Computed values

InZn2Pd2 (P4/mbm) by DFT (r2SCAN) → interband ε2 (3 eV) 9.8, interband ε2 (5 eV) 7.2